{"formula": "IrPd", "sg": "R-3m", "case": "+2.4% biaxial strain parallel to (0001)", "xc": "PW91", "average electron speed at the Fermi level [10⁵ m/s]": 4.122}